First-principles data

orthorhombic Mo2BeB (space group Amm2, No. 38) | DFT-r2SCAN | calculated density 8.14 g/cm3 | energy above the lowest-energy combination of other phases -32 meV/atom | E_coh per atom 5.75 eV/atom | density of states at the Fermi level 0.42 per eV per atom
orthorhombic LiPd2Ag3 (space group Cmmm, No. 65) | r²SCAN+rVV10 | calculated density 9.71 g/cm3 | energy above the lowest-energy combination of other phases 22 meV/atom | E_coh per atom 3.49 eV/atom | density of states at the Fermi level 0.27 per eV per atom